Simulation summary

Within DFT-PBEsol, marcasite ferrous disulfide (+3% uniaxial strain along [001]) is found to have a distance from Fe to its farthest first-shell neighbor of 2.235 Å and a mean lateral strain ε_lat of -0.654 %.